Calculated properties

Co8Pt (I4/mmm) by PBEsol -> net magnetization 1.51 μ_B/atom
PrNiON (Pmmm) by PBEsol -> net magnetization 0.34 μ_B/atom
LaCrS3 (Pnma, No. 62), (010)-oriented surface, film thickness 3.8 Å by r2SCAN -> net magnetization 0.60 μ_B/atom
MoGe2O6 (C2/c, No. 15) by HSEsol -> net magnetization 0.22 μ_B/atom
FeNb2O6 (C2/m, No. 12), (001)-oriented surface, film thickness 17.9 Å by HISS -> net magnetization 0.44 μ_B/atom
NiCl2 (P63mc, No. 186), 2D sheet, number of layers: 2 by rVV10 -> net magnetization 0.67 μ_B/atom
Ti2Pt3Zn (C2/m), (100) surface, 4.1 Å film by LDA -> net magnetization 0.00 μ_B/atom
MgLu2Ni9 (R3m) by vdW-DF-cx (remark: doubtful) -> net magnetization 0.02 μ_B/atom
Fe2Co3Ge (P-3m1, No. 164), (10-10)-oriented surface, film thickness 10.3 Å by HSE06 -> net magnetization 1.88 μ_B/atom
K2NiF4-type Sr2CrO4, (001)-oriented surface, film thickness 18.8 Å by PBEsol -> net magnetization 0.28 μ_B/atom
Ba2Cu2CoO2SeS (Cmmm, No. 65) by PBEsol -> net magnetization 0.22 μ_B/atom
CrSCl (Pmmn, No. 59), 2D sheet, number of layers: 2 by r2SCAN+rVV10 -> net magnetization 1.00 μ_B/atom
Co6BSn2 (Fm-3m, No. 225), (111)-oriented surface, film thickness 8.6 Å by r2SCAN (remark: doubtful) -> net magnetization 0.81 μ_B/atom
Co2CuAl2 (Fmmm, No. 69) by PBEsol -> net magnetization 0.46 μ_B/atom
Fe2Co3, (0001) film, about 8 Å thick ({111} on the underlying cubic axes), with Ni for the outermost Co by WC -> net magnetization 1.89 μ_B/atom
MoCo2Al (Fm-3m), (110) surface, 10.3 Å film by PBEsol -> net magnetization 0.33 μ_B/atom